Simulation summary

We ran HSE06 on interstitial O near the interface of SiO2 with the ±c faces of 4H-SiC (0.6 Å into the amorphous SiO2 from interface 2, the C face, (000-1), of 4H-SiC against SiO2, bonded to 1 C + 2 Si at charge +2, bonded to 2 Si at charge -2) (remark: one site in one model; this method missed its lab check) and found that its effective U for charge state 0 is 4.06 eV and its effective U for charge state -1 is -0.42 eV.